{"formula": "Ba-Ag-Al compound BaAg3Al5", "sg": "Cmcm, orthorhombic", "xc": "r²SCAN", "spectral width of the indefinite-permittivity range [eV]": 0.00, "mean ε2 over 800–2500 nm (interband only, no Drude term)": 41}
{"formula": "Ni-Rh compound Ni4Rh5", "sg": "I4/mmm, tetragonal", "xc": "r²SCAN", "spectral width of the indefinite-permittivity range [eV]": 0.00, "mean ε2 over 800–2500 nm (interband only, no Drude term)": 77}
{"formula": "platinum bismuth telluride (PtBi3Te)", "sg": "P21/m, monoclinic", "xc": "r2SCAN+rVV10", "spectral width of the indefinite-permittivity range [eV]": 0.00, "mean ε2 over 800–2500 nm (interband only, no Drude term)": 46}
{"formula": "Y-Zr-Zn compound Y2ZrZn", "sg": "P4/mmm, tetragonal", "xc": "r²SCAN", "spectral width of the indefinite-permittivity range [eV]": 0.00, "mean ε2 over 800–2500 nm (interband only, no Drude term)": 44}
{"formula": "Ti-Au compound TiAu", "sg": "P4/mmm, tetragonal", "xc": "r²SCAN", "spectral width of the indefinite-permittivity range [eV]": 0.00, "mean ε2 over 800–2500 nm (interband only, no Drude term)": 23}
{"formula": "lanthanum rhodium silicide (LaRh5Si2)", "sg": "Immm, orthorhombic", "xc": "r²SCAN", "spectral width of the indefinite-permittivity range [eV]": 0.00, "mean ε2 over 800–2500 nm (interband only, no Drude term)": 47}
{"formula": "lanthanum gold nitride (La3AuN)", "sg": "Ima2, orthorhombic", "xc": "r2SCAN+rVV10", "spectral width of the indefinite-permittivity range [eV]": 0.00, "mean ε2 over 800–2500 nm (interband only, no Drude term)": 27}
{"formula": "Fe3Rh4", "sg": "I4/mmm", "xc": "r²SCAN", "spectral width of the indefinite-permittivity range [eV]": 0.00, "mean ε2 over 800–2500 nm (interband only, no Drude term)": 45}